Simulation summary

r2SCAN meta-GGA run on SrAgSCl [#129] finished: static dielectric constant = 30.5
GGA-PBEsol run on ordered In0.25Ga0.75P [#156], -2.4% (10-10) biaxial strain (remark: doubtful) finished: static dielectric constant = 12.4
GGA-PBEsol run on SrCaNI [#164], -0.5% (0001) biaxial strain finished: static dielectric constant = 15.4
GAM run on Li3TaO4 (lithium orthotantalate) [#121], with the lattice vectors of Li3VO4 finished: static dielectric constant = 6.0
GGA-PBEsol run on ordered Ba0.5Sr0.5O2 [#65] finished: static dielectric constant = 23.3
r2SCAN meta-GGA run on LiCaCoH6 [#216], (110) plane strained biaxially by +2%, remaining dimensions unchanged finished: static dielectric constant = 13.7
r2SCAN meta-GGA run on Li3Tl2Br5 [#12] finished: static dielectric constant = 15.2
GGA-PBEsol run on Mg2Ag4Si2Se5S3 [#1] (remark: doubtful) finished: static dielectric constant = 9.2
GGA-PBEsol run on SrHgO2 [#194] finished: static dielectric constant = 7.4
GGA-PBEsol run on ordered CaS0.8Se0.2 [#12] finished: static dielectric constant = 11.8
GGA-PBEsol run on LuAl3O6 [#146] finished: static dielectric constant = 13.0
GGA-PBEsol run on BeHgMg2S4 [#160] (remark: doubtful) finished: static dielectric constant = 10.0
GGA-PBEsol run on SrCa2As2 [#164], +1.2% (0001) biaxial strain finished: static dielectric constant = 15.0
GGA-PBEsol run on Al4GeO8 [#12], ε_[100] = -2%, uniaxial finished: static dielectric constant = 8.9
r2SCAN meta-GGA run on Mg2GaPN4 [Pmn21] finished: static dielectric constant = 8.7
GGA-PBEsol run on Sr3PBr3 [#221] finished: static dielectric constant = 11.1
GGA-PBEsol run on Li2AgPSeS3 [#8] finished: static dielectric constant = 8.3
GGA-PBEsol run on RbHgInF6 [#149], with the lattice vectors of RbHgScF6 finished: static dielectric constant = 6.4
r²SCAN+D3(BJ)-ATM run on Mg2Hf2GeO8 [#5] finished: static dielectric constant = 14.3
GGA-PBEsol run on Zn3CdSSe2Te [P1] (remark: doubtful) finished: static dielectric constant = 10.9
r2SCAN meta-GGA run on Ag2InBiCl6 [#146] finished: static dielectric constant = 19.3
GGA-PBEsol run on CaH4O2BrCl [#8] finished: static dielectric constant = 4.6
GGA-PBEsol run on MgTe (magnesium telluride) [#225], at 2 GPa finished: static dielectric constant = 20.1 [measured: MgTe (β, wurtzite, P63mc) at ambient pressure: static permittivity = 6.1]
r2SCAN meta-GGA run on MgCdZn2S4 [I-42m] finished: static dielectric constant = 8.1